First-principles data

With r2SCAN+rVV10, we obtain for the (013) surface of CuInSnS4 in Imma (remark: may be polar) a surface energy per unit area of 0.69 J/m2. Calculations on tetragonal spinel cobalt manganite(211) with r2SCAN+U (remark: may be polar) yield a surface energy per unit area of 1.39 J/m2. Calculations on Cu6Y18GeSi5S42(10-11) in R3 with r2SCAN meta-GGA yield a surface energy per unit area of 0.77 J/m2. With r2SCAN meta-GGA, we obtain for BeCu7(111) in Fm-3m a surface energy per unit area of 1.59 J/m2. Calculations on the (101) surface of CdIn16Ge7Te32 in I-4 with r2SCAN meta-GGA yield a surface energy per unit area of 0.18 J/m2. With r2SCAN meta-GGA, we obtain for the (21-30) surface of ZrRu2 in P63/mmc a surface energy per unit area of 2.53 J/m2. Calculations on the (120) surface of Be8Sn7SiAs12P4 in P1 with r2SCAN meta-GGA (remark: may be polar) yield a surface energy per unit area of 0.95 J/m2. With r2SCAN meta-GGA, we obtain for the (11-20) surface of Pb4SnTeS4 in R3m (remark: perhaps lowered by a distortion) a surface energy per unit area of 0.37 J/m2. With r2SCAN+rVV10, we obtain for InCd2CuSe4(001) in Cm a surface energy per unit area of 0.46 J/m2. Calculations on the (105) surface of PbZr2O2 in I4/mmm with r2SCAN meta-GGA yield a surface energy per unit area of 1.02 J/m2. Calculations on the (001) surface of Fe5Ni3 in P4/mmm with r2SCAN meta-GGA yield a surface energy per unit area of 2.50 J/m2. Calculations on Ga7Cu8SbO16(100) in P1 with r2SCAN meta-GGA yield a surface energy per unit area of 0.74 J/m2.